ZnHgS$_{2}$ in P-4m2, tetragonal, in the CdHgS$_{2}$ lattice by PBEsol (remark: doubtful: the gap is so narrow that the bands may be inverted) => electron effective mass m* 0.04 mₑ
ZrGeSi2O8 in C2/m, at 8 GPa by PBEsol => electron effective mass m* 0.95 mₑ
Na$_{2}$SiO$_{3}$ (sodium metasilicate) in Cmc2$_{1}$, orthorhombic by PBE => electron effective mass m* 0.47 mₑ
TiSiO$_{4}$ (titanium orthosilicate) in Cmmm, orthorhombic, +0.5% (010) biaxial strain by PBE => electron effective mass m* 0.82 mₑ
CaCd$_{2}$P$_{2}$ in P-3m1, trigonal by PBEsol => electron effective mass m* 0.11 mₑ
ScIn$_{2}$AlO$_{6}$ in R3, rhombohedral by PBE => electron effective mass m* 0.32 mₑ
Al3P2As in P3m1 by SCAN => electron effective mass m* 0.32 mₑ
MgZnO2 in R3m, +2.4% biaxial strain in the (0001) plane, other dimensions held by PBEsol => electron effective mass m* 0.23 mₑ
Al$_{3}$AsSb$_{2}$ in I-4m2, tetragonal by LDA => electron effective mass m* 0.14 mₑ
Cd$_{3}$SeTe$_{2}$ in Imm2, orthorhombic by WC => electron effective mass m* 0.05 mₑ
MoS$_{2}$ (molybdenum disulphide), atomically thin sheet by non-SCC DFTB+LJ (tight binding) => electron effective mass m* 0.59 mₑ
Sr3BAsO3 in P63/mmc by r2SCAN+D3(BJ)-ATM => electron effective mass m* 0.28 mₑ
Ca2SbTaO6 in I4/m, at 2 GPa by PBE => electron effective mass m* 0.58 mₑ
CuInGeS4 in I-4, +1.2% biaxial strain in the (001) plane by LDA => electron effective mass m* 0.19 mₑ
Ga$_{2}$SeS, atomically thin sheet by PBE => electron effective mass m* 0.19 mₑ
Cu$_{3}$TeS$_{3}$Cl in R3m, rhombohedral by mBJ => electron effective mass m* 0.84 mₑ
GaYN$_{2}$ in P3m1, trigonal by PBE => electron effective mass m* 0.13 mₑ
WMo$_{3}$S$_{3}$Te$_{5}$ in Pm, monoclinic, (001) biaxial strain, ε$_{∥}$ = +1.6%, ε$_{⊥}$ = 0 by PBEsol => electron effective mass m* 0.61 mₑ
Cu$_{2}$InScO$_{4}$ in P2/m, monoclinic, in the Cu$_{2}$InAlO$_{4}$ lattice by revTPSS => electron effective mass m* 0.63 mₑ
Mg2SiMoO7 in Cm by PBEsol => electron effective mass m* 3.96 mₑ
SnSi$_{3}$C$_{4}$ in P-43m, cubic, uniaxially strained by -1.6% along [111] by PBE => electron effective mass m* 0.56 mₑ
Hf₂SrBaO₆ in #123 by GLLB-SC => electron effective mass m* 0.57 mₑ
TaNbN$_{2}$ in Imm2, orthorhombic by PBE => electron effective mass m* 0.48 mₑ
CsLuC2O6 in C2/c, at 10 GPa by PBEsol => electron effective mass m* 1.49 mₑ